{"formula": "RuRhCo2Al4", "sg": "I4/mmm", "xc": "SevenNet-l3i5 (machine-learned potential)", "lowest optical-branch frequency at the BZ center (negative for an imaginary mode) [1/cm]": 132.7}
{"formula": "PtRuGeSi", "sg": "Pm", "xc": "SevenNet-0 (machine-learned potential)", "remark": "doubtful: it relaxed to a cell whose proportions differ from the given one's by over 8%", "lowest optical-branch frequency at the BZ center (negative for an imaginary mode) [1/cm]": 53.04}
{"formula": "BaAsTe2F", "sg": "C2/m", "xc": "PET-MAD-S 1.6+D3(BJ) (machine-learned potential)", "remark": "doubtful: it relaxed to a cell whose proportions differ from the given one's by over 8%", "lowest optical-branch frequency at the BZ center (negative for an imaginary mode) [1/cm]": -74.46}
{"formula": "ScAs3Se4Te2", "sg": "Cm", "xc": "PET-OMat-S+D3(BJ) (machine-learned potential)", "lowest optical-branch frequency at the BZ center (negative for an imaginary mode) [1/cm]": 45.61}
{"formula": "PbGe2S3", "sg": "P2_1/m", "xc": "PET-OMat-S (machine-learned potential)", "remark": "doubtful: it relaxed to a cell whose proportions differ from the given one's by over 8%", "lowest optical-branch frequency at the BZ center (negative for an imaginary mode) [1/cm]": 21.80}
{"formula": "Nb2VAu2", "sg": "I4/mmm", "xc": "GGA-PBEsol", "lowest optical-branch frequency at the BZ center (negative for an imaginary mode) [1/cm]": 92.27}
{"formula": "Zr6RuSe", "sg": "P-1", "xc": "GGA-PBEsol", "lowest optical-branch frequency at the BZ center (negative for an imaginary mode) [1/cm]": 38.16}
{"formula": "Hf3Ti3CoSb2", "sg": "P-62m", "xc": "HSE", "lowest optical-branch frequency at the BZ center (negative for an imaginary mode) [1/cm]": 95.82}
{"formula": "Hf2Mn3Ni", "sg": "R-3m", "xc": "PET-OMat-S (machine-learned potential)", "lowest optical-branch frequency at the BZ center (negative for an imaginary mode) [1/cm]": 117.5}
{"formula": "La2MnPd3P4", "sg": "P-4m2", "xc": "HSE", "remark": "not the ground state; doubtful", "lowest optical-branch frequency at the BZ center (negative for an imaginary mode) [1/cm]": 56.59}
{"formula": "MgGeO3", "sg": "Pbca", "case": "-0.75% isotropic strain within the (001) plane", "xc": "PET-OMAD-S (machine-learned potential)", "lowest optical-branch frequency at the BZ center (negative for an imaginary mode) [1/cm]": 52.61}
{"formula": "AlBNSb", "sg": "P3m1", "xc": "PET-MAD-S 1.6 (machine-learned potential)", "lowest optical-branch frequency at the BZ center (negative for an imaginary mode) [1/cm]": -79.72}
{"formula": "Gd2Au2In", "sg": "P4/mbm", "xc": "GGA-PBEsol", "lowest optical-branch frequency at the BZ center (negative for an imaginary mode) [1/cm]": 50.21}
{"formula": "C4H16Cl4FeN2", "sg": "P2_1/c", "case": "at a pressure of 0.5 GPa", "xc": "SevenNet-l3i5+D3(BJ) (machine-learned potential)", "lowest optical-branch frequency at the BZ center (negative for an imaginary mode) [1/cm]": 37.64}
{"formula": "YNi4Cd", "sg": "F-43m", "xc": "PET-OMat-S (machine-learned potential)", "lowest optical-branch frequency at the BZ center (negative for an imaginary mode) [1/cm]": 124.5}
{"formula": "C6H4BCl3N2Se", "sg": "C2/m", "case": "at a pressure of 1.5 GPa", "xc": "r²SCAN+D3(BJ)", "lowest optical-branch frequency at the BZ center (negative for an imaginary mode) [1/cm]": 62.72}
{"formula": "ZnTiF6", "sg": "P-31c", "xc": "SevenNet-0 (machine-learned potential)", "lowest optical-branch frequency at the BZ center (negative for an imaginary mode) [1/cm]": 79.26}
{"formula": "ordered Mg0.5Hg0.5S", "sg": "P3m1", "xc": "GGA-PBEsol", "lowest optical-branch frequency at the BZ center (negative for an imaginary mode) [1/cm]": 45.23}
{"formula": "Cs2UO2Cl4", "sg": "C2/m", "case": "+2.25% biaxial strain parallel to (001), zero out-of-plane strain", "xc": "r²SCAN+D4", "lowest optical-branch frequency at the BZ center (negative for an imaginary mode) [1/cm]": 36.46, "mean electronic dielectric constant ε∞": 2.714, "n∞ (orientational average)": 1.647, "measured": "unstrained Cs2UO2Cl4 (C2/m): refractive index = 1.687 (at 589 nm, greatest principal value)"}
{"formula": "TiMoPt4Ag2", "sg": "P-4m2", "xc": "EAM (force field)", "lowest optical-branch frequency at the BZ center (negative for an imaginary mode) [1/cm]": 71.99}
{"formula": "LiInGa4Se8", "sg": "P-42m", "xc": "PET-OMAD-S (machine-learned potential)", "lowest optical-branch frequency at the BZ center (negative for an imaginary mode) [1/cm]": 41.56}
{"formula": "Pd6In2SnSb", "sg": "P-6m2", "xc": "PET-OMat-S (machine-learned potential)", "lowest optical-branch frequency at the BZ center (negative for an imaginary mode) [1/cm]": 34.21}
{"formula": "AsFI2", "sg": "Cm", "xc": "rev-vdW-DF2", "lowest optical-branch frequency at the BZ center (negative for an imaginary mode) [1/cm]": 28.08}
{"formula": "Zn2SnSiO6", "sg": "R3", "xc": "SevenNet-0 (machine-learned potential)", "lowest optical-branch frequency at the BZ center (negative for an imaginary mode) [1/cm]": 104.1}
{"formula": "Zn3Hg3S4Te2", "sg": "P3m1", "xc": "MACE-MPA-0 (machine-learned potential)", "lowest optical-branch frequency at the BZ center (negative for an imaginary mode) [1/cm]": 13.16}
{"formula": "Ba2PbTiO6", "sg": "Fm-3m", "case": "+3% biaxial strain in the (001) plane", "xc": "GGA-PBEsol", "remark": "doubtful", "lowest optical-branch frequency at the BZ center (negative for an imaginary mode) [1/cm]": -66.05}
{"formula": "In3AlAs2Sb2", "sg": "Pmm2", "xc": "PET-MAD-S 1.6 (machine-learned potential)", "lowest optical-branch frequency at the BZ center (negative for an imaginary mode) [1/cm]": 38.48}
{"formula": "Co5Al6", "sg": "Immm", "xc": "PET-OMat-S (machine-learned potential)", "lowest optical-branch frequency at the BZ center (negative for an imaginary mode) [1/cm]": 147.3}
{"formula": "Pd6Si", "sg": "P4/mmm", "xc": "r²SCAN", "lowest optical-branch frequency at the BZ center (negative for an imaginary mode) [1/cm]": 81.75}
{"formula": "Ag8Ge", "sg": "I4/mmm", "xc": "GFN1-xTB (tight binding)", "lowest optical-branch frequency at the BZ center (negative for an imaginary mode) [1/cm]": 56.98}
{"formula": "PbCu3Te2Se2", "sg": "Fmm2", "xc": "GGA-PBEsol", "lowest optical-branch frequency at the BZ center (negative for an imaginary mode) [1/cm]": 49.29}
{"formula": "CaLaLiSSe2", "sg": "Cmcm", "xc": "PET-MAD-S 1.6 (machine-learned potential)", "lowest optical-branch frequency at the BZ center (negative for an imaginary mode) [1/cm]": 55.04}